Computed values

compound  symmetry  system  theory  remark  result
RhPSe  P213  Br on Se's site, in the growth that favours it most  r2SCAN with HSE06 band edges  further charges may be stable  formation energy with Fermi level in mid gap 1.75 eV
Pt2ZnAl2  P-3m1  (01-11) facet, Al-terminated, with Pt beneath  DFT (r2SCAN)  -  outer atoms move out from slab middle (Al) -0.40 Å
Ag2AlBS4  I-4  (101) facet, Ag-terminated, with S beneath and, on the other side, S-terminated, with B beneath  DFT (r2SCAN)  -  mean surface energy 0.37 J/m²; mean tensile surface stress averaged over directions 0.3 N/m
V5S8  C2/m  -  DFT (r2SCAN)  -  nearest neighbours (V–S) 2.30 Å
chalcopyrite AgGaS2  I-42d  Si on Ga's site, in the growth that favours it most  r2SCAN with HSE06 band edges  -  formation energy with Fermi level at valence band top (charge +1) -0.74 eV; formation energy with Fermi level at valence band top (charge 0) 1.47 eV; formation energy with Fermi level at valence band top (charge -1) 4.10 eV
orthorhombic BiB3O6  -  F dopant on an O site, 4a position with (x, y, z) = (0.21, 0.31, 0.54)  r2SCAN with HSE06 band edges  further charges may be stable  unpaired electrons (charge +1) 0.00; unpaired electrons (charge 0) 1
UPd2Ga  Pnma  (100) surface, ending in U over Ga  DFT (r2SCAN)  -  surface energy 1.35 J/m²
Sr4Ti4O11  Amm2  (100) facet, terminated by 2 O, with 2 Sr beneath  DFT (r2SCAN)  -  work function 0.98 eV
rutile SnO2  -  In–N complex (In_Sn–N_O)  hybrid DFT (HSE06)  -  metastable transition level above valence band (+3/+2) 1.83 eV; metastable transition level below conduction band (+3/+2) 1.02 eV; metastable transition level above valence band (+2/+1) 1.26 eV; metastable transition level below conduction band (+2/+1) 1.58 eV; metastable transition level above valence band (+1/0) 1.54 eV; metastable transition level below conduction band (+1/0) 1.30 eV
InSe  Pnnm  (100) surface, ending in Se over In and Se, from the bulk band edges  r2SCAN+rVV10  -  ionization potential 6.45 eV
Li2GeO3  Cmc2_1  H interstitial defect  DD-RSH-CAM  -  transition level above valence band (+1/-1) 6.22 eV; transition level below conduction band (+1/-1) 1.88 eV
ilmenite-type MnSnO3  R-3  (0001) surface, ending in Mn over 3 O  r2SCAN+U  -  moment within spheres of topmost atoms (Mn) 3.96 μB
SrB4S7  Pmn21  (110) surface, ending in S over Sr, from the bulk band edges  DFT (r2SCAN)  -  ionization potential 5.69 eV
GaAs  -  Zr hopping between interstitial positions, zinc-blende, +2 charge state, unpaired electrons: 2  DFT (r2SCAN)  The search reached its limit of time before it had tried every likely hop, so a lower path is likelier than usual; If the spin changes on the way, to 0 unpaired electrons, the barrier in r2SCAN could be as low as 1.20 eV; If the spin changes on the way, to 0 unpaired electrons, the barrier in HSE06 could be as low as 1.32 eV  migration barrier (in all three dimensions) 1.81 eV
Ta5N6  P6_3/mcm  (0001) facet, terminated by a half layer of Ta, with 3 N beneath  DFT (r2SCAN)  -  surface energy 2.40 J/m²
BaSi2O5  C2/c  (10-1) surface, ending in O (out of SiO) over Ba, half a plane of O, Si (out of SiO) and O  DFT (r2SCAN)  -  surface energy 1.25 J/m²